Q: What does HISS give for H_i near the pseudomorphic Si0.5Ge0.5/Si(001) interface (8.1 Å into the Si0.5Ge0.5 from interface 1, bonded to 1 Ge + 1 Si at charge +1, bonded to 1 Si at charge -1) (remark: one site in one model; shallow levels aren't counted)?
A: The stable charge with the Fermi level at the VBM of Si0.5Ge0.5 is 1 e and the stable charge with the Fermi level at the CBM of Si0.5Ge0.5 is -1 e.